DFT results

Compound & System & Functional & Remark & Transition level above valence band of monoclinic HfO2 (+3/+1) [eV] \\
\hline
O vacancy with added H near the interface of monoclinic HfO$_2$(001) on amorphous SiO$_2$ & d$_{int}$ = 0.6 Å (in a-SiO$_2$, from interface #1) & TASK & one site in one model; the passivant doesn't stay bonded at the defect; a nearby site is lower; a lower state of another sort isn't counted; includes a wider rearrangement of the stack; the same calculation in HSE06 missed its lab check & 2.49 \\